{"compound": "gas-phase silylation Ni(CH2CHCH2)Cp + SiHCl3 → Ni(SiCl3)Cp + CH3CHCH2", "method": "ωB97X-D3(BJ)", "remark": "a ground state's spin is unsure", "ΔrS(298 K, 1 bar) [J/(mol K)]": 47.3, "ΣZPE(products) − ΣZPE(reactants) [kJ mol⁻¹]": 1.4}
{"compound": "protonolysis reaction RhCl₃ + CH₃C(O)OH → Rh(CH₃C(O)O)Cl₂ + HCl in the gas phase", "method": "ωB97X-D3(BJ)", "remark": "a ground state's spin is unsure", "ΔrS(298 K, 1 bar) [J/(mol K)]": -15.9, "ΣZPE(products) − ΣZPE(reactants) [kJ mol⁻¹]": -12.5}